Simulation summary

We ran r2SCAN meta-GGA on Ga₃InZn₄Ca₂ [P-4m2] and found that its electrons per atom (filled shells, Zn 3d) is 10, its band centre from the Fermi level (filled shells, Zn 3d) is -7.53 eV, its electrons per atom (filled shells, In 5s) is 1.3, its band centre from the Fermi level (filled shells, In 5s) is -5.81 eV, its electrons per atom (filled shells, In 5p) is 2.8 and its band centre from the Fermi level (filled shells, In 5p) is -3.21 eV.